HSE06 predicts that rhombohedral Ni₄Ti₃ (space group R3̄, rhombohedral) has a density of states within about 0.4 eV of the Fermi level of 0.504 states/eV per atom.